Simulation summary

r²SCAN gives Sc5NS4 (I4/mmm) an interband ε2 (0.5 eV) of 31, an interband ε2 (0.75 eV) of 11, an interband ε2 (1 eV) of 3.7, an interband ε2 (1.25 eV) of 5.7, an interband ε2 (1.5 eV) of 6.4 and an interband ε2 (2 eV) of 4.9.
r²SCAN+rVV10 gives TbInSnCl6 (P312) an electron density of states mass of 3.1 m_e, an effective density of conduction states at 300 K of 1.4e+20 per cm³, a distance to the next conduction band of 0.09 eV, a hole mass of 1.5 m_e, a hole density of states mass of 1.7 m_e and an effective density of valence states at 300 K of 5.7e+19 per cm³.